Calculated properties

[Ru(OH)3(H2O)3]+ in water, octahedral triplet, two unpaired electrons by ωB97M-V/SMD//B3LYP-D4 with no outer waters => lowest Wiberg index between ruthenium and a hydroxo ligand 0.74, maximum Ru–OH Wiberg bond index 0.82, Wiberg bond index between ruthenium and the aqua ligand 0.26
atomic F adsorbed on AlN(0001), with NH2 on three in four of the top Al atoms and NH3 on the rest, adsorbate density 1.00 nm^-2 by r²SCAN+rVV10 (remark: not checked against measurements; the slab has an unscreened polarization field) => binding energy to the surface (negative if bound) -2.35 eV, Ead referenced to 0.5 F2 -1.49 eV
S-covered Al(110) at a coverage of 8.9 S atoms/nm², starting from the clean surface, reaction H2S(g) → S(surface) + H2(g), A = 0.90 nm² per surface cell by RPBE//r²SCAN+rVV10 (remark: r2SCAN+rVV10 missed its lab check; a rebuilt layer, which a real surface needn't reach) => cumulative average reaction energy up to this coverage, starting from zero -1.37 eV
B1 magnesium oxide, vacancy on the Mg sublattice, charge state -2, free-carrier scattering neglected, defect concentration 1 × 10²⁰ cm⁻³ by PBEsol (partly with r²SCAN force constants) + T-matrix and Boltzmann transport (remark: the same calculation in r2SCAN missed its lab check on dopants that give free carriers; the defect's scattering is probably a little low; the change in the bonds probably reaches beyond the atoms calculated; a lower structure may have been missed; this charge state may not be the stable one) => relative reduction in κph (300 K) 23 %, extra thermal resistivity at T = 300 K 5.5 m K/kW
2H-WSe2 (P63/mmc), N on Se's site, 2H polytype, at the measured lattice, charge -1, atom: Se with 3 W at 2.54 Å and 1 N at 2.85 Å, 2.9 Å from the defect by r²SCAN ΔSCF (remark: such values missed their lab check, which had only other elements) => Se 3d core-level shift relative to the perfect crystal -0.55 eV, initial-state contribution to the Se 3d core-level shift relative to the perfect crystal -0.49 eV, final-state contribution to the Se 3d core-level shift relative to the perfect crystal -0.06 eV
hexagonal Li2Pt (No. 191), r2SCAN lattice parameters and atomic positions by PBEsol + Boltzmann transport with a constant mean free path (remark: the same calculation in r2SCAN missed its lab check; the lattice has imaginary phonons at 295 K in one or more functionals; a component's sign depends on the scattering that is assumed; so anisotropic that a polycrystal's value can lie far from the mean) => initial slope dρ_H/dB of the ordinary Hall resistivity for B ∥ a at 295 K (negative if electron-like) -1.90 ×10⁻¹⁰ m³/C, low-field ordinary Hall coefficient RH at 295 K for B ∥ c -4.84 ×10⁻¹⁰ m³/C, ordinary RH at 295 K (low-field limit, directional average, negative if electron-like) -2.88 ×10⁻¹⁰ m³/C
cubic scandium trialuminide (Al3Sc) (No. 221), Ga diffusion by exchange with a vacancy, occupying the Al lattice site, associated with a missing Al atom by optB86b-vdW on r²SCAN geometries (remark: not checked against measurements) => Eb(solute–vacancy), with Eb > 0 for attraction 0.08 eV
β-Si3N4(0001) with 6.0 NH2/nm² and 6.0 NH/nm², band of the C-H stretch of CH3 bonded to N (the 3rd highest in wavenumber of 4 such; one mode per cell) at the reacting site after the step N-H* + Hf(NEtMe)4 → N-Hf(NEtMe)3* + HNEtMe, A_cell = 1.5 nm² by r²SCAN+rVV10 (remark: the product may have lower forms) => average interatomic distance in the bonds that stretch 1.099 Å, bond-projected interatomic force constant in Cartesian coordinates 27.6 eV/Å²
orthorhombic B4Ti3 (No. 71), monocrystalline with (101) top facet, current flow in the plane of that facet and normal to [010], zero surface specularity by r²SCAN + a Boltzmann size-effect model (remark: not checked against measurements; its bulk resistivity comes from a calculation that missed its lab check) => film resistivity ρ at t = 5 nm, T = 295 K 45.5 micro-ohm cm, film resistivity ρ at t = 10 nm, T = 295 K 32.6 micro-ohm cm, film resistivity ρ at t = 20 nm, T = 295 K 25.6 micro-ohm cm
two-atom system of uncharged Al and Ti in free space, lowest potential curve found, separated-atom asymptote set to zero by scalar-relativistic Hartree-Fock (remark: not checked against measurements) => E_int at R = 1 Å 73.56 eV, E_int at R = 1.1 Å 48.65 eV, E_int at R = 1.2 Å 32.96 eV, E_int at R = 1.3 Å 22.62 eV, E_int at R = 1.4 Å 15.97 eV, E_int at R = 1.5 Å 11.64 eV
bare W(110), reaction MoCp2H2 → MoH(C5H5)2* + H* (MoCp2H2 = bis(cyclopentadienyl)dihydridomolybdenum) at a full inhibitor layer of butanethiol (bound by BuSH → C4H9* + S* + ½ H2; 2.7 per nm²), 1.48 nm² cell by r²SCAN+rVV10 (remark: not checked against measurements; a spectator ligand has slipped on or left its metal; an unconfirmed saddle; the inhibitors move aside, over an unknown barrier; the top may be a constrained point on the way into the layer) => transition-state energy referenced to the reactants at infinite separation 0.17 eV, Ea from the adsorbed state 0.90 eV, inhibitor-induced shift in transition-state energy (inhibited minus uninhibited surface, each at its best site) 5.23 eV
o-hafnium oxide (No. 29), Al at an interstitial site by r2SCAN => Bader charge of the Al atom in charge state +3 2.58 e, Bader charge of the Al atom in charge state +1 1.85 e, Bader charge of the Al atom in charge state -1 1.93 e
amorphous InGaZnO4 (cooled at 270 K/ps), In atom (bonded to 6 O at 2.17 to 2.32 Å), defect-free, quenched sample 8 by r²SCAN with semicore states (remark: such values missed their lab check, which had only other elements; a learned potential made the glass) => ¹¹⁵In quadrupolar coupling constant C_Q -221 MHz
hydroxylated α-cristobalite SiO2(101) with 4.9 single silanols per nm², reaction O-SiMe3* + WF6 → O-WF5* + SiMe3F (inhibitor's displacement; following O-H* + SiMe3(NMe2) → O-SiMe3* + HNMe2; the grafted Si is bonded to one O of the surface), lateral cell area of 1.63 nm² by transition-state theory on rev-vdW-DF2//r²SCAN+rVV10 (remark: not checked against measurements; a higher saddle may lie on the way) => base-10 logarithm of the per-site rate (s⁻¹, per free site) of barrier crossing from the gas at 1 Torr and 100 °C -24.5, base-10 logarithm of the per-site rate (s⁻¹, per free site) of barrier crossing from the gas at 1 Torr and 200 °C -19.5, base-10 logarithm of the per-site rate (s⁻¹, per free site) of barrier crossing from the gas at 1 Torr and 300 °C -16.3, base-10 logarithm of the per-site rate (s⁻¹, per free site) of barrier crossing from the gas at 1 Torr and 400 °C -13.9, log10 k_ads→TS (k in s⁻¹) at 100 °C -17.0, log10 k_ads→TS (k in s⁻¹) at 200 °C -11.4
the reaction CH3C(CH)OH* → CH2C(CH)OH* + H* on Ru(10-15) by rev-vdW-DF2 (remark: not checked against measurements) => ΔEr (each adsorbed species calculated separately) -0.28 eV
pristine (100) facet of Cu, ordered monolayer of the carboxylic acid C9H18O2 (R-COOH → RCOO* + ½ H2, R = octyl), 4.51 × 10¹⁴ molecules/cm², 2 per cell by optB88-vdW on rev-vdW-DF2 geometries (remark: this kind of calculation missed its lab check; such changes were mostly too negative; noisy by about 0.05 eV) => ΔWF upon coating -0.93 eV